Simulation summary

formula  space group  system  theory  remark  result  experiment
Sb<sub>3</sub>AsTe<sub>3</sub>  C2/m  neutral lithium interstitial defect (Li<sub>i</sub>), 42-atom cell  LDA  -  density of states within about 0.4 eV of the Fermi level 0.337 states/eV per atom  -
MoSi<sub>7</sub>C<sub>8</sub>  I-4m2  gallium replacing silicon (Ga<sub>Si</sub>) (site 2 of 2), 1 in 14  PBEsol+DMFT  -  largest lasting moment of a d shell in the paramagnet 1.011 μB; largest instantaneous moment of a d shell 1.950 μB  -
ZrTiNi<sub>2</sub>Ge<sub>2</sub>  P-4m2  -  MACE-MPA-0+D3(BJ) (machine-learned potential)  -  bulk modulus 155 GPa  -
HfTa<sub>7</sub>C<sub>8</sub>  P2/m  neutral hafnium antisite on the tantalum site (Hf<sub>Ta</sub>) (site 2 of 5), 32-atom cell, from the pure elements  r2SCAN+SOC  doubtful: it includes the strain energy of another functional's geometry  formation energy -0.99 eV  -
NaAlSe<sub>2</sub>  I-42d  -  MVS  -  electron effective mass 0.27 electron masses  -
yttrium(III) selenide (010)  C2/c  18.0 Å film  HSE06  -  electron affinity 3.55 eV  -
LaCrCl<sub>3</sub>F<sub>3</sub>  Fmm2  -  HSE06  -  formation energy -2.78 eV per atom  -
Ti2Rh  I4/mmm  (001) surface, 14.5 Å film  HSE06  -  theoretical band gap 0.00 eV  bulk Ti2Rh (phase not stated): band gap = 0 eV (a metal, no gap)
Ba<sub>2</sub>PdAg<sub>3</sub>Sb<sub>4</sub>  P-4m2  copper replacing silver (Cu<sub>Ag</sub>) (4-fold site), 1 in 12  r2SCAN+SOC  -  density of states within about 0.4 eV of the Fermi level 0.406 states/eV per atom  -
AlB2-type vanadium diboride  P6/mmm  bromine replacing boron (Br<sub>B</sub>), 1 in 16  HSE06  -  density of states within about 0.4 eV of the Fermi level 0.302 states/eV per atom  -
Pd<sub>6</sub>Au<sub>5</sub>In  Immm  neutral palladium vacancy defect (Vac<sub>Pd</sub>) (next to 7 Au, 1 In and 4 Pd), 36-atom cell  r2SCAN+SOC  -  density of states within about 0.4 eV of the Fermi level 0.430 states/eV per atom  -
Cd<sub>8</sub>S<sub>7</sub>Se  Pmm2  neutral sulfur antisite on the cadmium site (S<sub>Cd</sub>) (site 5 of 6), 32-atom cell  HSE06  -  theoretical widest gap near the Fermi level 1.617 eV; theoretical gap between filled and empty levels 1.617 eV  -
Pb<sub>4</sub>MgSeS<sub>4</sub>  I4/m  -  PET-MAD-S 1.6 (machine-learned potential)  -  shear modulus (Hill average) 22.17 GPa; Young's modulus (Hill average) 57.67 GPa; highest zone-centre vibration of the computed cell 229.5 cm⁻¹; energy of mixing from Pb4MgS5 and Pb4MgSe5 in the I4 structure 2.291 meV/atom; Poisson's ratio (Hill average) 0.301; longitudinal speed of sound in a polycrystal 3.369 km/s  -
LaPt2B  P3212  Sr substituting for La, 1 in 9  TM  doubtful: it includes the strain energy of another functional's geometry  substitution energy 0.77 eV  -
TiRh<sub>4</sub>Zn<sub>2</sub>Ga  P4/mmm  -  r²SCAN  -  lattice constant a 4.241 Å; lattice constant c 6.054 Å; density 10.07 g/cm³; mean distance to the nearest neighbour 2.599 Å; mean distance from Zn to its 8 nearest neighbours 2.605 Å  -
orthorhombic silver indium sulfide (100)  -  3.5 Å film  HSE06  -  mean distance to the nearest neighbour 2.384 Å; distance between the film's outermost nuclei 2.445 Å; shortest distance between two atoms 2.381 Å  -
RhPt3Sb8  R-3  (0001) surface, 11.1 Å film  r²SCAN  -  mean distance to the nearest neighbour 2.673 Å; distance between the film's outermost nuclei 9.606 Å; shortest distance between two atoms 2.640 Å  -
Ca2N2S  C2/c  (010) surface, 5.8 Å film  PET-MAD-S 1.6 (machine-learned potential)  -  surface energy 0.77 J/m²  -
BaBi<sub>3</sub>  Pm-3m  silicon replacing bismuth (Si<sub>Bi</sub>), 1 in 24  r²SCAN  -  lattice constant a 5.124 Å  -
Mg<sub>2</sub>GeSiAs<sub>4</sub>  I-4  -  MS1  -  formation energy -0.35 eV per atom  -
W<sub>2</sub>MoSeS<sub>3</sub>Te<sub>2</sub>  Cm  -  LDA  -  theoretical band gap 0.79 eV  -
La<sub>3</sub>Ta<sub>2</sub>N<sub>6</sub>  -  thin (101)-oriented layer, about 12 Å thick, with Sb for the outermost Ta  PBEsol  -  work function 3.66 eV  -
CdZn3SnO6  R3m  neutral Cd-on-Zn antisite (site 3 of 3), 33-atom cell, from the pure elements  LDA  doubtful: it includes the strain energy of another functional's geometry  formation energy 0.33 eV  -
Cs2PoCl2Br4  I4/mmm  (101) surface, 18.8 Å film  SCAN+rVV10  -  electron affinity 3.60 eV  -